Task: estimate the PW91 result for orthorhombic ordered Sc<sub>0.5</sub>Ga<sub>0.5</sub>N in No. 74 (remark: doubtful: it includes the strain energy of another functional's geometry).
Answer: energy difference ΔE with respect to the Fd-3m ordered configuration 15.71 meV per atom

Task: estimate the MACE-MPA-0 (machine-learned potential) result for tetragonal LiZn in No. 131.
Answer: energy difference ΔE with respect to the Fd-3m ordered configuration 41.92 meV per atom